DFT results

We ran PBE on Ni2MnFe [P4/mmm] and found that its formation enthalpy is -0.02 eV/atom. When W2SSe3 [P3m1] is calculated with PBEsol (remark: doubtful: it includes the strain energy of another functional's geometry), the formation enthalpy is -0.67 eV/atom.